Computed values

Zn3CrAs2Cl2 (Cmm2), sheared by +6.75% between the [010] and [001] axes / PBEsol / magnetic moment: 0.49 μB/atom
C (Fd-3m) / SCC-DFTB (tight binding) / hole mass (harmonic mean over directions): 0.438 m_e [measured: hole mass = 1.1 m_e (diamond, single crystal, effective mass from Hall data, natural p-type, Hall measurements)]
zinc blende AlAs (F-43m), -2% (001) biaxial strain / PET-OMat-S (machine-learned potential) / energy relative to the unstrained cell: 6.688 meV/atom / mean in-plane stress, positive in tension: -2.289 GPa
ordered Sn0.25Ge0.375Si0.375 (P3m1) / PBEsol (remark: without LO-TO splitting) / highest zone-center phonon: 401 cm-1